DFT results

| Formula | Space group | System | Method | Remark | Result |
|---|---|---|---|---|---|
| outward diffusive transport of N at the mixed Al–Ru termination of RuAl(110) | - | 1.3 N/nm², most stable site at 2.15–4.3 Å depth → most stable site at depth ≤ 2.15 Å | r2SCAN+rVV10 + harmonic transition-state theory on rescaled rev-vdW-DF2 geometries and vibrations | not checked against measurements; the slab may have a lower magnetic state | base-10 logarithm of the rate constant in s⁻¹ at 200 °C -3.4; base-10 logarithm of the rate constant in s⁻¹ at 300 °C -0.5; base-10 logarithm of the rate constant in s⁻¹ at 400 °C 1.6 |
| Ru(CH3)Cp(CO)2 adsorbed on Ru(0001) precovered with 6.3 CH3 per nm² | - | 1.59 nm² surface supercell | rev-vdW-DF2 | this method missed its lab check on clean surfaces; the layer rearranges into a higher form than its reference, and a lower one may exist; the search may have missed a lower arrangement of the layer | energy of adsorption (negative = exothermic) -1.22 eV |
| adsorbate-free GaN(10-10) | - | ordered monolayer of the thiol C12H10S (R-SH → RS* + H*, R = biphenyl-4-yl, H* on a surface anion), packing density 2.43 molecules/nm², 2 per supercell | rev-vdW-DF2 | this kind of calculation missed its lab check | monolayer height, measured from the uncoated surface's highest atom to the molecules' highest atom with H omitted 6.5 Å |
| Ti2CN | I41/amd | Cd migration by the vacancy mechanism, an ordered alloy, on Ti's site, paired with a vacancy of Ti | optB86b-vdW on r2SCAN geometries | not checked against measurements; activation energies built on it missed their lab check | 3D migration barrier 4.19 eV; highest saddle-point energy for solute jumps, relative to the most stable solute–vacancy pair 1.44 eV |
| interstitial H in amorphous In-Ga-Mg oxide (In:Ga:Mg = 1:1:1) | - | charge -1, with H bonded to In at 1.83 Å, In at 2.02 Å, and 2.25 Å from the nearest O | DFT (r2SCAN) | a learned potential made the glass; this method's wavenumbers just missed their lab check | frequency of the highest harmonic H mode 1577 cm^-1; Bader charge on H -0.46 e |
| Ge(100)-(2×1), with one F on each dimer atom | - | etch step (*Ge)2(*GeF)GeF + F(g) → (*Ge)2GeF2 + *GeF• (F• breaking the Ge-Ge dimer bond), 1.28 nm² cell | r2SCAN+rVV10 | - | length of the newly formed Ge-F bond in the product 1.76 Å |
| monoclinic HfO$_2$(-111) hydroxylated to 2.3 bridged and 2.3 terminal OH groups/nm² | - | N atom (in C7H12HfNO; bonded to 2 C and Hf, and to Hf of the surface) of the adsorbed product of the step O-Hf(C5H5)(NMe2)2* + H2O → O-Hf(C5H5)(NMe2)(OH)* + HNMe2 (earlier: HfCp(NMe2)3 binds at O-H and loses NMe2 as HNMe2), adsorbate coverage of 0.76 per nm² | r2SCAN ΔSCF on r2SCAN+rVV10 geometries | not checked against measurements; the product may have lower forms | N 1s CLS referenced to N bonded to 2 C and Hf in free CpHf(NMe2)3, average of 3 like atoms 0.24 eV; initial-state N 1s chemical shift relative to N bonded to 2 C and Hf in gaseous HfCp(NMe2)3, averaged over 3 such sites 1.25 eV; ΔE$_{FS}$, final-state part of the N 1s CLS referenced to N bound to 2 C and Hf in gaseous CpHf(NMe2)3, mean of 3 such atoms -1.01 eV |
| zinc-blende Si$_{0.5}$Ge$_{0.5}$ | F-43m | pair made of a vacant germanium site and a vacant germanium site (Va$_{Ge}$–Va$_{Ge}$), ordered compound, not a random alloy, M$_{tot}$(q = 0) = 0 μB, M$_{tot}$(q = -1) = 1 μB | HISS | the same atoms are lower as another defect; the spin is unsure; may be a broken-symmetry spin state | configuration coordinate displacement ΔQ for the 0/-1 transition 2.49 amu^½ Å; maximum atomic displacement between charge states 0 and -1 0.33 Å |
| (0001)-oriented β-Si$_3$N$_4$ with 6.0 NH$_2$ and 6.0 NH surface species per nm² | - | band of the N-H stretch of weakly hydrogen-bonded NH bonded to two Si (3 modes per cell) at the reacting site before the step N-H* + HfI4 → N-HfI3* + HI, 1.5 nm² supercell | rev-vdW-DF2 | - | average bond length for the stretching mode 1.032 Å |
| ordered Hf$_{0.5}$Zr$_{0.5}$O$_2$ | Pc | pair made of a vacant oxygen site and a hydrogen interstitial defect (Va$_{O}$–H$_{i}$), at an O site coordinated by 2 Hf and 2 Zr (mean distance 2.19 Å), magnetic moment 0 μB in charge state -1 and 1 μB in charge state -2, metastable configuration in charge state -2 | HISS | from an extrapolated curve; such values missed their lab check | E(q = -2, R$_{eq}$ of q = -1) − E(q = -2, R$_{eq}$ of q = -2) 0.79 eV; Huang–Rhys factor S for relaxation in charge state -2 from the geometry of charge state -1 20 |
| Co(CH$_2$CHCH$_2$)(CO)$_3$(g) + 3 H$_2$O$_2$(g) = Co(s) + 3 CO$_2$(g) + 3 CO(g) + (11/2) H$_2$(g) | - | - | rev-vdW-DF2 | this method missed its lab check, putting depositions too far uphill | reaction energy (electronic) -5.17 eV; ΔG at 200 °C with each gas at 1 bar -10.75 eV; ΔG at 300 °C with each gas at 1 bar -11.66 eV; ΔG at 400 °C with each gas at 1 bar -12.58 eV |
| amorphous phase of In-Ga-Zn-O with 5:1:3 cation stoichiometry | - | Zn atom (bonded to 4 O at 1.92 to 2.04 Å) (the 3rd highest in coupling of 3 such), pristine, quenched model 5 | HSE06 on r2SCAN geometries | such values missed their lab check; a learned potential made the glass | C_Q (e²qQ/h) of ⁶⁷Zn -22.0 MHz |